r2SCAN gives Sc6CoIn2 (space group P-62m) a shortest Sc–Co distance of 2.62 angstrom and a shortest Sc–In distance of 3.06 angstrom. r2SCAN predicts that ZrTi3As2P2 (space group P3m1) has an Im ε_inter at ħω = 3 eV of 16 and an Im ε_inter at ħω = 5 eV of 9.1. r²SCAN+rVV10 predicts that C2H6KO6P (space group P21/c) has a formation energy per atom of -1.30 eV/atom. r2SCAN gives Li2MnPuSe4 (space group P2/m) a shortest Li–Se distance of 2.73 angstrom, a shortest Mn–Se distance of 2.73 angstrom and a shortest Pu–Se distance of 2.79 angstrom. r²SCAN+U gives K2Mn2CrO6 (space group C2) a hole mass along an axis tilted 4° from [10−1] of 2.2 mₑ, a hole mass along an axis tilted 8° from [101] of 19 mₑ and a hole effective mass along the b axis of 24 mₑ. r2SCAN gives Fe3B2 (space group Immm) a compression modulus of 219 GPa. r2SCAN predicts that Mg2RhAu (space group Fm-3m) has a plasma frequency of 6.52 eV, an RMS Fermi velocity of 6.88 ×10⁵ m/s and a ρ0λ product of 8.92 ×10⁻¹⁶ Ω m². r²SCAN+rVV10 predicts that Ca2Sb (space group P4/nmm) has a number of interstitial electrons per formula unit of 0.27. r²SCAN+rVV10 predicts that Na3AuTe2 (space group R-3c) has a conduction-band density-of-states effective mass of 0.86 mₑ, a conduction-band effective DOS at 300 K of 2e+19 cm⁻³, an E_CB2 − E_CB1 of 0.19 eV, a valence-band hole effective mass of 0.94 mₑ, a density-of-states mass md* for holes of 2.3 mₑ and a 300 K effective density of valence-band states NV of 8.8e+19 cm⁻³. HSE06 gives Sr3Co2AmO8 (space group P1) (remark: In HSE06's run a moment on Co fell from 1.51 to 0.12 μB. In many like cases that we examined, a state that kept its moment lay lower in HSE06, so this gap may be a higher state's, and far off) a largest unsigned sphere-projected magnetic moment among americium sites of 4.63 μ_B, a largest unsigned sphere-projected magnetic moment among cobalt sites of 3.00 μ_B and a largest unsigned sphere-projected magnetic moment among oxygen sites of 0.16 μ_B. r²SCAN+rVV10 shifted to the HSE06 gap predicts that Na2CaI2Br2 (space group C2/m) has a photon energy at which the direct absorption coefficient reaches 1 μm⁻¹ of 4.44 eV, a calculated absorption onset relative to the band gap of 0.23 eV, a photon energy at which the direct absorption coefficient reaches 10 μm⁻¹ of 5.25 eV, a direct contribution to the absorption coefficient at 589 nm of 0.00 per μm and a limiting efficiency of a 0.5-micrometre-thick solar cell based on the direct absorption spectrum of 0.0 %. r²SCAN+U predicts that erbium manganite (ErMnO3) (space group P63cm) has a formation energy per atom of -3.10 eV/atom. r2SCAN gives Ti2TaC2 (space group C2/c) an ε1 at 633 nm of 3.9 and an absorptive part ε2 of the complex permittivity for 633 nm light of 20. r2SCAN gives PdCu4Al5 (space group P4/mmm) a bandwidth of hyperbolic dispersion of 0.00 eV and an interband ε2 averaged over 800–2500 nm of 42. r2SCAN predicts that Ca3Cu2Ge3 (space group Cmcm) has an average Bader charge of Ca of 1.36 e, an average Bader charge of Cu of -0.42 e and an average Bader charge of Ge of -1.07 e. HSE06 gives polar lithium osmate a calculated bandgap energy of 1.67 eV. r2SCAN gives K2CoPt2S4 (space group C2/m) an absolute value of the spin moment μS at the Co site (SOC included) of 1.02 μ_B. r²SCAN shifted to the HSE06 gap gives akimotoite (magnesium metasilicate) (space group R-3) a photon energy at which the direct absorption coefficient reaches 1 μm⁻¹ of 8.27 eV, a calculated absorption onset relative to the band gap of 0.13 eV, a photon energy at which the direct absorption coefficient reaches 10 μm⁻¹ of 8.81 eV, a direct contribution to the absorption coefficient at 589 nm of 0.00 per μm and a limiting efficiency of a 0.5-micrometre-thick solar cell based on the direct absorption spectrum of 0.0 %. r2SCAN predicts that Sc3Mg2In (space group P-3m1) has a magnetization M of 0.00 μ_B/atom. r²SCAN+rVV10 predicts that Ba2PtAgN (space group P4/mmm) has a shear modulus G of 29.7 GPa, a tensile modulus of 77.1 GPa, a ν of 0.30, a mass density of 7.76 g/cm3, a modulus of hydrostatic compression of 57.7 GPa and an A^U of 1.9. r²SCAN+rVV10 gives Ba2OIF (space group Cmme) a distance to the convex hull of 0.0 meV per atom, an E_coh of 5.06 eV/atom, a mass density of 5.19 g/cm3 and a formation energy per atom including spin-orbit coupling of -3.130 eV/atom. r²SCAN+rVV10 gives KAg2Cl3 (space group Cmcm) a hole effective mass along c of 0.53 mₑ and a hole effective mass along the b axis of 1.4 mₑ. HSE06 gives Ba8As3PBr4 (space group R-3m) a calculated bandgap energy of 1.78 eV. r2SCAN gives Y6CuAl2 (space group P42/mnm) an Y 4d orbital occupancy per atom of 2.1, a normalized first moment of the occupied Y 4d projected density of states about EF of -1.39 eV, a Cu 3d orbital occupancy per atom of 9.7, a normalized first moment of the occupied Cu 3d projected density of states about EF of -3.21 eV, an Al 3p orbital occupancy per atom of 2.5 and a normalized first moment of the occupied Al 3p projected density of states about EF of -1.73 eV. r²SCAN+rVV10 gives C13H20O4 (space group C2) a distance to the convex hull of 120 meV per atom, an E_coh of 4.61 eV/atom and a mass density of 1.29 g/cm3. r2SCAN gives BaPd2Zn9 (space group I41/amd) a shortest Pd–Zn distance of 2.59 angstrom and a shortest Ba–Zn distance of 3.41 angstrom. r2SCAN gives vanadium(V) oxyfluoride (VOF3) (space group Cmc21) a non-SOC r2SCAN band gap of 3.64 eV. r2SCAN gives Pd2ZrSb (space group P63/mmc) a mean atomic volume of 18.7 A^3/atom. r2SCAN gives Na2Mo4O13 (space group P-1) a hole effective mass along the a axis of 1.0 mₑ and a hole mass mh at 11° off the b-axis of 22 mₑ. r²SCAN shifted to the HSE06 gap + spin-orbit coupling predicts that Ba7H12At2 (space group P-6) has a refractive index in the long-wavelength limit of 2.05, a high-frequency dielectric constant of 4.22, a 589 nm refractive index of 2.14, a long-wavelength Δn of 0.014, a birefringence at a wavelength of 589 nm of 0.023 and an Abbe number Vd of 16. HSE06 gives NaAmS2 (space group R-3m) a calculated smallest valence-to-conduction band separation at the same k-point of 2.13 eV. r²SCAN+U gives BaNiIrO6 (space group P312) a first-order pressure coefficient of the electronic gap of -6.7 meV/GPa, a calculated volume deformation potential of the band gap aV of 0.69 eV, a calculated direct-gap volume deformation potential aV of 0.60 eV, a d(log moment)/d(log volume) of 0.21 and a modulus of hydrostatic compression of 103 GPa.